When vanadium manganese gallium carbide (V$_3$MnGa$_2$C$_2$) (space group P$\bar{3}$m1) (P$\bar{3}$m1 ordered phase, 17% dissimilar pairs) is calculated with optPBE-vdW (remark: doubtful: it includes the strain energy of another functional's geometry), the total energy with respect to the P3m1-ordered phase is 0.239 meV/atom.
When ordered Mg$_{0.5}$Cd$_{0.5}$BeTe$_2$ (space group P3m1) is calculated with HSE12, the theoretical minimum direct band gap is 2.664 eV.
When Pd$_2$AgCu$_2$In intermetallic (space group P$\bar{6}$m2) (at 4 gigapascals) is calculated with DFT (PBEsol), the cell volume per atom is 14 Å3/atom.
When MgTiGa$_2$ intermetallic (space group P4/mmm) is calculated with PET-MAD-S 1.6 (machine-learned potential), the enthalpy of formation is -0.3 eV atom⁻¹.
We ran DFT (PBEsol) on indium germanide (InGe) (space group F$\bar{4}$3m) and found that its cell volume per atom is 28 Å3/atom.
We ran hybrid DFT (HSE06) on Sr$_2$BiPO$_6$ (space group Cmc2$_1$) and found that its theoretical band gap is 4.4 eV.
We ran DFT (r2SCAN) on Ta$_4$VCr$_5$ intermetallic (space group P4/mmm) and found that its cell volume per atom is 14 Å3/atom.
When CS$_2$ (space group Pa$\bar{3}$) (at 1.5 gigapascals) is calculated with r2SCAN+D4 (remark: doubtful: it includes the strain energy of another functional's geometry), the enthalpy relative to the Pnma phase is 6.41 meV/atom.